Computed values

According to r2SCAN on HSE06 geometries, the germanium–silicon complex (Ge_{Al}–Si_{Al}) in alpha-Al2O3 (charge -1, spin 1/2, about C3 symmetry, nucleus: Al with 6 O at 1.84 to 2.01 Å, 4.47 Å from the atom with the most spin, mean of 3 alike) (remark: this charge is never the stable one; the isotropic part lacks core polarization) has a ²⁷Al Fermi contact coupling A_iso of 5.90 MHz and a ²⁷Al anisotropic hyperfine constant b (A∥ = a + 2b) of 0.59 MHz. At the PBEsol on HSE06 geometries level, the silicon–yttrium complex (Si_{Al}–Y_{Al}) in wurtzite AlN [P6_3mc] (charge 0, spin 1/2, about C1 symmetry, nucleus: Al with 4 N at 1.88 to 1.90 Å, 5.28 Å from the atom with the most spin) (remark: the isotropic part lacks core polarization) shows a ²⁷Al Fermi contact coupling A_iso of 33.6 MHz and a ²⁷Al anisotropic hyperfine constant b (A∥ = a + 2b) of 0.81 MHz.